## wurtzite GaN [P63mc], B on Ga's site next to interstitial Ga, charge 0, spin 1/2, about Cs symmetry, nucleus: N with 1 B at 1.32 Å and 2 Ga at 1.88 Å, with the most spin
r2SCAN on HSE06 geometries results
remark: the sign means little, as η is near 1
¹⁴N quadrupole coupling constant e²qQ/h: -3.03 MHz

## amorphous oxide of Ga and Zn in the atomic ratio 2:1, Ga atom (bonded to 4 O; 3.25 Å from the defect) (the higher in shift of 2 such) at an O vacancy holding two H (charge 0; as two H on metals; the missing O was bonded to 2 Ga and 1 Zn; nearest metals Ga at 2.0 Å, Zn at 2.0 Å, Ga at 2.3 Å, Ga at 3.2 Å and Ga at 3.2 Å)
r²SCAN results
remark: not checked against measurements; a learned potential made the glass; with the core hole its sign may differ
Ga 1s binding energy shift in the initial-state approximation, relative to the Ga mean in the pristine film: -0.01 eV
ΔE_B(Ga 1s, initial state) with respect to the same site in the defect-free cell: 0.10 eV

## surface reaction between Al(CH3)3Cl* and Rh(PF3)2* giving Rh(CH3)(PF3)2* and Al(CH3)2Cl* on rhodium (100)
r2SCAN+rVV10//rev-vdW-DF2 results
remark: the same calculation in rev-vdW-DF2 missed its lab check; a ligand is bound by another atom than usual; only an estimate, as no saddle converged
activation energy relative to the separately adsorbed reactants: 0.58 eV

## glassy SnO2, reaction Sn-O + H2O → Sn-OH + H-O of one molecule with one Sn-O bond, one typical bond, r = 2.04 Å, θ(Sn–O–Sn) = 109°/133° to it, nearest neighbors of attacked Sn: 7 O, of leaving O: 3 Sn
r2SCAN+rVV10 results
remark: this method missed its lab check on reaction energies; a learned potential made the glass; other bonds change too; the search is unsure in glasses with a metal
energy change on reaction, starting from the free gas and the gas-free glass (negative when favoured): 0.94 eV

## SiH2Cl2 adsorbed on GaAs(110), with one OH on each top Ga and one H on each top As, coverage 0.74 per nm², intact
r2SCAN+rVV10 results
remark: not checked against measurements; the surface is metastable, as it has a lower form; at best metastable, as a reacted form is lower in r2SCAN+rVV10
adsorption energy E_ads (negative = exothermic): -0.69 eV

## elementary step Al(C2H5)(acac)(ads) → Al(C2H5)(ads) + acac(ads) on Ni2Al3(10-11) with Al termination, acac: acetylacetonate
r2SCAN+rVV10//rev-vdW-DF2 results
remark: this method puts whole depositions too far uphill
energy of reaction with all species adsorbed separately: 0.19 eV

## Y_Hf at the 180° domain wall on (010) in polar orthorhombic HfO2 (space group Pca2_1), polar layers in register with the tetragonal pattern kept, +1% biaxial strain normal to the polar axis, -1 charge state, defect at non-polar parent-cell coordinates (0, 0, 0), one defect per 53 Å² wall area, wall motion without O leaving its cation tetrahedron
PBEsol on r2SCAN+rVV10 geometries results
remark: not checked against measurements; uncorrected for its images' field, which can attract the wall
E_a for the wall step through the defect, easier direction: 0.157 eV
E_b (wall step through the defect, harder direction): 0.170 eV
highest overall energy barrier for domain-wall motion past the defect in the easier direction: 0.392 eV
largest overall uphill energy for the domain wall to get past the defect, harder of the two directions: 0.410 eV

## ligand redistribution GaH(C2H5)2(g) + AlH3(g) → GaH2(C2H5)(g) + AlH2(C2H5)(g)
collision-limit rate theory on CCSD(T)//ωB97X-D3(BJ) results
remark: not checked against measurements; no saddle was found, and the real rate may be far lower
log10 of an upper limit on the rate constant (cm³ molecule⁻¹ s⁻¹) at 100 °C in the high-pressure limit: -9.4
log10 of an upper limit on the rate constant (cm³ molecule⁻¹ s⁻¹) at 200 °C in the high-pressure limit: -9.3
log10 of an upper limit on the rate constant (cm³ molecule⁻¹ s⁻¹) at 300 °C in the high-pressure limit: -9.3
log10 of an upper limit on the rate constant (cm³ molecule⁻¹ s⁻¹) at 400 °C in the high-pressure limit: -9.2

## layered hexagonal (held flat) AlN with Ca on 16.7% of the cation sites and Si on 16.7% of the cation sites, clamped to the wurtzite phase's (0001) plane at +2% biaxial strain, one quasi-random Al32Ca8Si8N48 cell
PBEsol results
remark: not checked against measurements
energy above the wurtzite film: 319.3 meV per formula unit

## aqueous cleavage of the Si-Si bond of SiH2-SiH2 in the ring SiH2(SiH2)5 (a cluster model of amorphous silicon) by F⁻, with 3 extra explicit water molecules and 1 M etchant, via an associative route
r2SCAN-D4/SMD//B3LYP-D4 results
remark: this method missed its lab check
relative Gibbs energy of the pre-reactive complex (25 °C, separated reactants as zero): 29.5 kJ mol⁻¹
Gibbs free energy of the first transition state (Si-F bond formation) relative to the separated reactants at 25 °C: 54.5 kJ mol⁻¹
relative free energy ΔG of the adduct IM1 at 25 °C (separated reactants taken as zero): 50.7 kJ mol⁻¹
Gibbs free energy of the second intermediate (bond cleaved, new group on the central atom) relative to the separated reactants at 25 °C: 90.9 kJ mol⁻¹
ΔG(INT3) vs. separated reactants (bond broken, new group on the center, 25 °C): 88.5 kJ mol⁻¹
ΔG‡ of TS4 (H transfer) measured from the separated reactants at 25 °C: 88.0 kJ mol⁻¹

## TiO2:Al,Mo (rutile, 2 Al_Ti + 1 Mo_Ti in 8 f.u.), lowest-energy ordering found, stress-free Imm2 structure, ideal rutile setting with a ≤ b
r2SCAN+rVV10 results
remark: this method missed its lab check; another form of the cell is lower in this method; functionals give different space groups; the cell is polar, so this may be a frozen ferroelectric's response; undoped rutile TiO2 comes out much too soft
soft TO mode frequency for E ∥ a: 81 1/cm
ω_soft (E ∥ b): 81 1/cm
polar soft-mode frequency ω_SM along c: 138 1/cm
a-axis soft-mode contribution normalized to the a-axis ionic dielectric constant: 0.64
relative contribution of the soft mode to the lattice dielectric constant along b: 0.64
fraction of the c-axis ionic permittivity due to the soft mode: 0.33

## gaseous AsBr, name: arsenic monobromide
binary-encounter-Bethe (BEB) theory on G0W0 levels//ωB97X-D3(BJ) results
remark: not checked against measurements
total EI cross section (70 eV): 8.52 Å²
total EI cross section (100 eV): 7.79 Å²
total EI cross section (200 eV): 5.66 Å²
total EI cross section (500 eV): 3.09 Å²
total EI cross section (1000 eV): 1.82 Å²

## protonolysis channel of the gas-phase NbI5 + (CH3)2NNH2 reaction leading to Nb(CH3N(CH3)NH)I4 + HI
ωB97M-V//ωB97X-D3(BJ) results
remark: this method missed its lab check on activation energies; part of the path wasn't followed, so the barrier may be higher
activation enthalpy at 298 K relative to the separated reactants on the singlet surface: -10.9 kJ mol⁻¹

## Cl/Si0.5Ge0.5(100)-(2×1) with two Cl per dimer, one on each atom, N atom (in FN; bonded to F, and to Si and Ge of the surface) of reacted NF3 (split into FN (on Ge and Si), F (on Si) and F (on Ge)), surface coverage 0.82 nm⁻²
r2SCAN ΔSCF on r2SCAN+rVV10 geometries results
remark: not checked against measurements; one random arrangement of the alloy; other products may be lower; less sure, as electrons probably drifted into a level that the hole pulls down
N 1s chemical shift referenced to the nitrogen atom bonded to 3 F in the free NF3 molecule: -9.46 eV
final-state contribution to the N 1s core-level shift relative to N bonded to 3 F in gas-phase NF3: -4.15 eV

## CH3CHCH* → CH3CCH* + H* on η2-CuAl(001) (Al/Cu-terminated, axis convention b < c < a)
rev-vdW-DF2 results
remark: not checked against measurements
energy of reaction with all species adsorbed separately: 0.20 eV

## beta-Ga2O3, Au substituting for Ga (AuGa), charge -1, spin 1/2, on the Ga site with 6 O at a mean 2.00 Å, about C1 symmetry, nucleus: Ga with 4 O at 1.80 to 1.86 Å, 3.38 Å from the atom with the most spin
r2SCAN on HSE06 geometries results
remark: the isotropic part lacks core polarization; in a test radical the isotropic part was over 25% off the all-electron value
Fermi contact term for ⁶⁹Ga: 16.2 MHz
dipolar hyperfine coupling T(⁶⁹Ga) (A∥ = A_iso + 2T): 2.19 MHz